Simulation summary

We ran HSE06 on the (001) surface of Ca2CrHfO6 (P21/c) (ending in 2 O over CrHf, from the bulk band edges) and found that its ionization potential is 6.83 eV. When a random alloy of ZnTe0.244S0.756 (F-43m) is calculated with r²SCAN+rVV10, the heat of formation is -0.83 eV atom⁻¹. We ran r²SCAN+rVV10 with HSE06 band edges on Ni on Sn's site in Cu2HgSnTe2Se2 (C2) (in the growth that favours it most) and found that its E_form at the VBM (q = +1) is 1.66 eV, its E_form at the VBM (q = 0) is 0.79 eV and its E_form at the VBM (q = -2) is 1.89 eV. We ran r²SCAN with HSE06 band edges on the point defect V_Cu in Cu2CaO4 (I41/a) (remark: further charges may be stable) and found that its number of unpaired electrons per defect of charge +2 is 1, its number of unpaired electrons per defect of charge +1 is 0.00 and its number of unpaired electrons per defect of charge -1 is 0.00. When the point defect v_O× in Co2V2O7 (cobalt pyrovanadate) (P21/c) (in the oxygen-rich limit, 4e position at fractional coordinates 0.32, 0.63, 0.65) is calculated with r²SCAN+U, the variation of the total magnetic moment is 2 μ_B. We ran r²SCAN with HSE06 band edges on the point defect H_i in HgP2 (P43212) and found that its transition level ε(+/-) measured from the VBM is 1.18 eV and its transition level ε(+/-) measured down from the CBM is 0.63 eV. We ran r2SCAN on the Ti2Zr2N3(100) surface (C2/m) (outermost layer half a plane of N, subsurface Zr) and found that its perpendicular relaxation of the outermost nitrogen atoms away from the slab's central plane is -0.22 Å. When the (201) surface of Zr3Ga2 (P4/mbm) (ending in Ga over Zr) is calculated with r2SCAN, the perpendicular relaxation of the outermost gallium atoms away from the slab's central plane is 0.04 Å. When a dilute Y impurity in IrMn3Ge (P213) is calculated with r2SCAN (remark: it replaces Mn), the ΔH_soln (at solute saturation) is 1.91 eV, the solute-induced volume change is 11.3 Å³ per solute atom and the μ_solute is -0.1 μ_B. When the point defect V_P in In2O5P (P-1) is calculated with HSE06, the transition level ε(2+/+) measured from the VBM is 0.26 eV, the transition level ε(2+/+) measured down from the CBM is 3.08 eV, the transition level ε(+/0) measured from the VBM is 1.27 eV and the transition level ε(+/0) measured down from the CBM is 2.08 eV. We ran r²SCAN+U on the Ti2Si2O7(001) surface (C2/m) (outermost layer O, subsurface Si, from the bulk band edges) and found that its electron affinity χ is 7.66 eV. We ran r²SCAN+rVV10 on Ge2AsS2 (C2/m) and found that its monolayer thickness between outermost atomic centers is 6.86 Å, its interlayer distance in the bulk crystal is 9.51 Å and its closest interlayer contact distance is 3.49 Å.